{"compound": "Cs₃Co(NO₂)₆", "space_group": "Fm-3", "method": "r2SCAN + SOC", "electronic band gap at the r2SCAN+SOC level [eV]": 3.11}